Calculated properties

Task: estimate the HSE06 on r2SCAN geometries result for an In atom (neighbours O at 2.05, 2.06, 2.08, 2.12 and 2.57 Å; nearest metal In at 3.04 Å; 2.8 Å from the defect) at an O vacancy with one H 2.8 Å away (charge 0; as H on metal; the missing O was bonded to 1 In and 2 Ga; the metals nearest to the vacant site are Ga at 2.1 Å, In at 2.2 Å, Ga at 2.6 Å, In at 2.8 Å and Ga at 3.2 Å) in a-InGaO (In:Ga = 1:5) (remark: not checked against measurements; a learned potential made the glass; this method's Ga and In couplings were 30 to 70% too small in two measured radicals; the isotropic part lacks core polarization; this form is never the stable one in HSE06).
Answer: isotropic hyperfine interaction with the indium-115 nucleus 626 MHz, ¹¹⁵In A-tensor principal value (smallest by absolute value) 601 MHz, principal value of A(¹¹⁵In) with the second-largest magnitude 606 MHz and largest-magnitude principal value of the ¹¹⁵In hyperfine tensor 672 MHz

Task: estimate the LAK on r2SCAN geometries result for an In atom (neighbours O at 2.05, 2.10, 2.15 and 2.20 Å; H at 2.01 Å; nearest metal Zn at 2.97 Å; 2.01 Å from the defect) at an O vacancy holding one H (charge 0; as H on metal; the missing O was bonded to 1 In and 2 Zn; nearest metals Zn at 1.5 Å, Zn at 2.2 Å, In at 2.3 Å, Ga at 3.0 Å and Zn at 3.4 Å) in amorphous InGaZnO4 of low density (5.53 g/cm³) (remark: not checked against measurements; a learned potential made the glass; it may ionize in a larger cell; the isotropic part lacks core polarization; this form is never the stable one in HSE06).
Answer: isotropic hyperfine interaction with the indium-115 nucleus 560 MHz, ¹¹⁵In A-tensor principal value (smallest by absolute value) 530 MHz, principal value of A(¹¹⁵In) with the second-largest magnitude 533 MHz and largest-magnitude principal value of the ¹¹⁵In hyperfine tensor 616 MHz

Q: What does r2SCAN give for an In atom (neighbours O at 2.07, 2.11, 2.21, 2.21 and 2.29 Å; nearest metal Zn at 3.32 Å; 5.21 Å from the defect) at an O vacancy holding one H (charge 0; as H on metal; the missing O was bonded to 2 In, 1 Ga and 1 Zn; nearest metals Zn at 1.9 Å, Ga at 2.0 Å, In at 2.5 Å, In at 3.0 Å and In at 3.6 Å) in amorphous indium gallium zinc oxide with an atomic ratio of In:Ga:Zn = 3:2:1 (remark: not checked against measurements; a learned potential made the glass; it may ionize in a larger cell; this method's Ga and In couplings were 30 to 70% too small in two measured radicals; the isotropic part lacks core polarization; this form is never the stable one in HSE06)?
A: The isotropic hyperfine interaction with the indium-115 nucleus is 571 MHz, the ¹¹⁵In A-tensor principal value (smallest by absolute value) is 564 MHz, the principal value of A(¹¹⁵In) with the second-largest magnitude is 565 MHz and the largest-magnitude principal value of the ¹¹⁵In hyperfine tensor is 583 MHz.

Q: What does r2SCAN give for an In atom (neighbours O at 2.02, 2.14, 2.21, 2.22, 2.37 and 2.51 Å; nearest metal In at 3.25 Å; 4.41 Å from the defect) at an O vacancy with one H 2.5 Å away (charge 0; as H on metal; the missing O was bonded to 3 In and 1 Zn; the metals nearest to the vacant site are In at 2.0 Å, In at 2.4 Å, In at 2.5 Å, In at 2.5 Å and Zn at 3.7 Å) in amorphous In-Zn oxide (In:Zn = 5:1) (remark: not checked against measurements; a learned potential made the glass; it may ionize in a larger cell; this method's Ga and In couplings were 30 to 70% too small in two measured radicals; the isotropic part lacks core polarization; this form is never the stable one in HSE06)?
A: The isotropic hyperfine interaction with the indium-115 nucleus is 67.5 MHz, the ¹¹⁵In A-tensor principal value (smallest by absolute value) is 65.4 MHz, the principal value of A(¹¹⁵In) with the second-largest magnitude is 65.9 MHz and the largest-magnitude principal value of the ¹¹⁵In hyperfine tensor is 71.2 MHz.

Q: What does r2SCAN give for the metal with the most spin at an O vacancy holding one H (charge 0; with one electron trapped on metals) in amorphous indium gallium zinc oxide with an atomic ratio of In:Ga:Zn = 4:2:3 (remark: not checked against measurements; a learned potential made the glass; this method's Ga and In couplings were 30 to 70% too small in two measured radicals; the isotropic part lacks core polarization; such forms are almost never the stable ones; most sites may ionize in a larger cell; some sites have a separate and much higher structure than the next lower charge's)?
A: The isotropic hyperfine coupling constant of ¹¹⁵In, mean over 8 sites where the atom is In is 3849 MHz, the isotropic part of the ¹¹⁵In hyperfine tensor (lowest across 8 sites where the atom concerned is In) is 2253 MHz, the isotropic part of the ¹¹⁵In hyperfine tensor (highest across 8 sites where the atom concerned is In) is 6630 MHz, the 1σ spread of ¹¹⁵In A$_{iso}$ over 8 sites where that metal is In is 1595 MHz, the ¹¹⁵In Fermi-contact hyperfine coupling, mean of the 3 sites with 3 bonded O is 4882 MHz and the ¹¹⁵In Fermi-contact hyperfine coupling, mean of the 3 sites with 4 bonded O is 3673 MHz.

Q: What does LAK on r2SCAN geometries give for an In atom (neighbours O at 2.09, 2.09, 2.11, 2.20 and 2.26 Å; nearest metal Zn at 3.21 Å; 4.7 Å from the defect) at an O vacancy holding one H (charge 0; as H on metal; the missing O was bonded to 3 In; nearest metals In at 2.0 Å, In at 2.3 Å, Zn at 2.8 Å, In at 2.8 Å and Zn at 3.2 Å) in a-InZnO (In:Zn = 1:1) (remark: not checked against measurements; a learned potential made the glass; it may ionize in a larger cell; the isotropic part lacks core polarization; this form is never the stable one in HSE06)?
A: The isotropic hyperfine interaction with the indium-115 nucleus is 62.1 MHz, the ¹¹⁵In A-tensor principal value (smallest by absolute value) is 60.1 MHz, the principal value of A(¹¹⁵In) with the second-largest magnitude is 60.2 MHz and the largest-magnitude principal value of the ¹¹⁵In hyperfine tensor is 65.9 MHz.